Calculated properties

Ir in place of one Si atom in the top plane of the Si-terminated IrSi(011) surface, axes b < a < c by RPBE on rescaled rev-vdW-DF2 geometries (remark: the same calculation in rev-vdW-DF2 missed its lab check on pure metals) -> ΔE_sub (Ir from Ir(s), Si to Si(s)) 2.48 eV
Pd on W's site in amorphous W64B20N16, mean over sites by RPBE on r²SCAN geometries (remark: not checked against measurements; a learned potential made the glass) -> substitution energy with bulk Pd and bulk W as reference states 0.46 eV
Ag in place of one Al atom in the top plane of the Al-terminated NiAl(100) surface by rev-vdW-DF2 (remark: this method missed its lab check on pure metals; the clean slab may be magnetic) -> ΔE_sub (Ag from Ag(s), Al to Al(s)) 0.10 eV
Zr substituting for one Si atom at a depth of 5.1 Å in Si/Ti-terminated Ti₅Si₃(0001) by rev-vdW-DF2 (remark: this method missed its lab check on pure metals) -> ΔE_sub (Zr from Zr(s), Si to Si(s)) 3.82 eV
substitutional hafnium on an tantalum site in a-Ru₃₇Ta₃₇N₂₆, mean across local environments, one per site by r2SCAN (remark: not checked against measurements; a learned potential made the glass; only 2 sites gave a value) -> substitution energy with bulk Hf and bulk Ta as reference states -0.75 eV
substitutional gallium on an zirconium site in a-ZrB₂, mean across local environments, one per site by PBEsol on r²SCAN geometries (remark: not checked against measurements; a learned potential made the glass) -> substitution energy with bulk Ga and bulk Zr as reference states 2.68 eV
Nb substituting for one Si atom at a depth of 0.4 Å in Sc-terminated ScSi(010), axes labelled so that c < a < b by rev-vdW-DF2 (remark: this method missed its lab check on pure metals) -> ΔE_sub (Nb from Nb(s), Si to Si(s)) 3.26 eV, energy of segregation from the corresponding site 5.4 Å deep to this site (negative if favorable) -0.38 eV
W(100) slab with a single H-for-W substitution at 1.5 Å depth, H at the side of the vacancy, vacancy formation included by r²SCAN+rVV10 on rescaled rev-vdW-DF2 geometries (remark: the same calculation in rev-vdW-DF2 missed its lab check on pure metals; metastable, as a structure with a displaced host atom lies over 1 eV lower) -> replacement energy of W by H, with ½ H₂(g) as the H source and solid W as the W reservoir 2.28 eV, energy of segregation from the corresponding site 4.6 Å deep to this site (negative if favorable) -1.35 eV
ferromagnetic Ni(100) with one Ni atom at a depth of 1.7 Å replaced by Ta by RPBE on rescaled rev-vdW-DF2 geometries (remark: the same calculation in rev-vdW-DF2 missed its lab check on pure metals) -> E_f(Ta_Ni) vs. solid Ta and FM bulk Ni -1.12 eV, energy of segregation from the corresponding site 5.2 Å deep to this site (negative if favorable) -0.21 eV
Ag in place of one Ti atom 1.0 Å below the Si-terminated C49-TiSi2(021) surface, axes a < c < b, Ag relaxes off the site by RPBE on rescaled rev-vdW-DF2 geometries (remark: the same calculation in rev-vdW-DF2 missed its lab check on pure metals; the real surface would probably be partly covered by its own adatoms) -> ΔE_sub (Ag from Ag(s), Ti to Ti(s)) 2.30 eV, energy of segregation from the corresponding site 4.5 Å deep to this site (negative if favorable) -1.77 eV
Al(111) with one top-layer Al atom replaced by Zr by r²SCAN+rVV10 on rescaled rev-vdW-DF2 geometries (remark: the same calculation in rev-vdW-DF2 missed its lab check on pure metals) -> ΔE_sub (Zr from Zr(s), Al to Al(s)) -0.94 eV, energy of segregation from the corresponding site 4.7 Å deep to this site (negative if favorable) 0.41 eV
single Sb-for-Si substitution 5.0 Å under the mixed Ni–Si termination of NiSi(010), axis convention b < a < c by RPBE on rescaled rev-vdW-DF2 geometries (remark: the same calculation in rev-vdW-DF2 missed its lab check on pure metals) -> substitution energy of Sb for Si (Sb referenced to gas-phase SbH₃ minus 3/2 H₂, Si to solid Si) 0.55 eV